When a defect pair of oxygen at an interstitial site and substitutional nitrogen in diamond-cubic Ge (at the measured lattice, charge 0, spin 1/2, about C1 symmetry, nucleus: Ge with 4 Ge at 2.45 Å, 4.01 Å from the atom with the most spin) is calculated with r2SCAN on HSE06 geometries (remark: the isotropic part lacks core polarization), the isotropic ⁷³Ge hyperfine constant is -17.6 MHz and the ⁷³Ge dipolar hyperfine constant T (A∥ = a_iso + 2T) is -1.99 MHz.
When germanium-site molybdenum in argutite (GeO2) (charge 0, spin 1, about D2h symmetry, nucleus: Ge with 6 O at 1.86 to 1.92 Å, 2.92 Å from the atom with the most spin, mean of 2 alike) is calculated with r2SCAN on HSE06 geometries (remark: the isotropic part lacks core polarization), the isotropic ⁷³Ge hyperfine constant is -24.3 MHz and the ⁷³Ge dipolar hyperfine constant T (A∥ = a_iso + 2T) is -0.26 MHz.
When a defect pair of zirconium-site magnesium and zirconium-site germanium in monoclinic ZrO2 (charge -1, spin 1/2, about C1 symmetry, nucleus: Ge with 6 O at 1.85 to 2.04 Å, part of the defect, 1.85 Å from the atom with the most spin) is calculated with HSE (remark: this charge is never the stable one; the isotropic part lacks core polarization), the isotropic ⁷³Ge hyperfine constant is 8.84 MHz and the ⁷³Ge dipolar hyperfine constant T (A∥ = a_iso + 2T) is 0.24 MHz.
We ran r2SCAN on HSE06 geometries on silicon-site iridium in zincblende Si0.5Ge0.5 (an ordered alloy, charge 0, spin 1/2, about C3v symmetry, nucleus: Ge with 4 Si at 2.40 to 2.41 Å, 6.13 Å from the atom with the most spin, mean of 3 alike) (remark: the isotropic part lacks core polarization) and found that its isotropic ⁷³Ge hyperfine constant is -9.12 MHz and its ⁷³Ge dipolar hyperfine constant T (A∥ = a_iso + 2T) is -0.94 MHz.